Ir7La2 (R-3m, no. 166), after r2SCAN structural relaxation
functional: DFT-HSE06
G/A (ballistic) across (0001): 0.324 ×10¹⁵ S/m²
G/A (ballistic) across (10-10): 0.493 ×10¹⁵ S/m²
G/A (ballistic) across (11-20): 0.504 ×10¹⁵ S/m²
G/A (ballistic) across (10-11): 0.492 ×10¹⁵ S/m²

GaLi2 (Cmcm, no. 63), r2SCAN-relaxed structure, c < a < b
functional: DFT-r2SCAN
G/A (ballistic) across (111): 0.494 ×10¹⁵ S/m²

Ca5Pb3 (P63/mcm), r2SCAN structure
functional: r²SCAN+SOC
G/A (ballistic) across (0001): 0.205 ×10¹⁵ S/m²
G/A (ballistic) across (10-10): 0.115 ×10¹⁵ S/m²
G/A (ballistic) across (11-20): 0.113 ×10¹⁵ S/m²
G/A (ballistic) across (10-11): 0.178 ×10¹⁵ S/m²

ZnSrSb2 (Pnma, no. 62), structure optimized with r2SCAN, axes chosen so that a > c > b
functional: DFT-PBEsol
remark: without dispersion, so weakly bound layers or chains may lie too far apart; its Fermi surface is small, so slight doping could change this greatly
G/A (ballistic) across (001): 0.0332 ×10¹⁵ S/m²
G/A (ballistic) across (100): 0.0211 ×10¹⁵ S/m²
G/A (ballistic) across (010): 0.0544 ×10¹⁵ S/m²
G/A (ballistic) across (110): 0.0537 ×10¹⁵ S/m²
G/A (ballistic) across (101): 0.0330 ×10¹⁵ S/m²
G/A (ballistic) across (011): 0.0438 ×10¹⁵ S/m²

Hf2PbC (P63/mmc), r2SCAN structure
functional: LAK
G/A (ballistic) across (0001): 0.259 ×10¹⁵ S/m²
G/A (ballistic) across (10-10): 0.675 ×10¹⁵ S/m²
G/A (ballistic) across (11-20): 0.680 ×10¹⁵ S/m²
G/A (ballistic) across (10-11): 0.667 ×10¹⁵ S/m²

Sc3MgRu2 (P4/mmm)
functional: DFT-PBEsol
remark: not checked against measurements
G/A (ballistic) across (001): 0.597 ×10¹⁵ S/m²
G/A (ballistic) across (100): 0.536 ×10¹⁵ S/m²
G/A (ballistic) across (110): 0.606 ×10¹⁵ S/m²
G/A (ballistic) across (101): 0.585 ×10¹⁵ S/m²
G/A (ballistic) across (111): 0.620 ×10¹⁵ S/m²
orientation-averaged ballistic conductance per unit area: 0.628 ×10¹⁵ S/m²

Ta3Sn (Pm-3n), r2SCAN structure
functional: r²SCAN+SOC
G/A (ballistic) across (001): 0.645 ×10¹⁵ S/m²
G/A (ballistic) across (110): 0.687 ×10¹⁵ S/m²
G/A (ballistic) across (111): 0.695 ×10¹⁵ S/m²

orthorhombic OsB2 (Pmmn), r2SCAN structure, axes a < c < b
functional: DFT-PBEsol
G/A (ballistic) across (001): 0.456 ×10¹⁵ S/m²
G/A (ballistic) across (100): 0.456 ×10¹⁵ S/m²
G/A (ballistic) across (010): 0.551 ×10¹⁵ S/m²
G/A (ballistic) across (110): 0.469 ×10¹⁵ S/m²
G/A (ballistic) across (101): 0.470 ×10¹⁵ S/m²
G/A (ballistic) across (011): 0.510 ×10¹⁵ S/m²

SnBa (Cmcm, no. 63), r2SCAN-relaxed structure, c < a < b
functional: DFT-r2SCAN
G/A (ballistic) across (111): 0.109 ×10¹⁵ S/m²

IrMg3 (P63/mmc, no. 194), after r2SCAN structural relaxation
functional: DFT-PBEsol
G/A (ballistic) across (0001): 0.488 ×10¹⁵ S/m²
G/A (ballistic) across (10-10): 0.445 ×10¹⁵ S/m²
G/A (ballistic) across (11-20): 0.446 ×10¹⁵ S/m²
G/A (ballistic) across (10-11): 0.492 ×10¹⁵ S/m²

Re3N (P-6m2, no. 187)
functional: TASK
remark: not checked against measurements
G/A (ballistic) across (0001): 0.983 ×10¹⁵ S/m²
G/A (ballistic) across (10-10): 0.725 ×10¹⁵ S/m²
G/A (ballistic) across (11-20): 0.737 ×10¹⁵ S/m²
G/A (ballistic) across (10-11): 0.814 ×10¹⁵ S/m²
orientation-averaged ballistic conductance per unit area: 0.879 ×10¹⁵ S/m²

IrZr (Cmcm, no. 63)
functional: r²SCAN+SOC
remark: not checked against measurements
G/A (ballistic) across (001): 0.336 ×10¹⁵ S/m²
G/A (ballistic) across (100): 0.592 ×10¹⁵ S/m²
G/A (ballistic) across (010): 0.184 ×10¹⁵ S/m²
G/A (ballistic) across (110): 0.585 ×10¹⁵ S/m²
G/A (ballistic) across (101): 0.526 ×10¹⁵ S/m²
G/A (ballistic) across (011): 0.330 ×10¹⁵ S/m²